{"compound": "hexagonal SnCo3Nb2 (10-10)", "space_group": "P63/mmc, #194", "system": "12.9 Å thick film", "method": "r2SCAN", "work function φ [eV]": 4.22}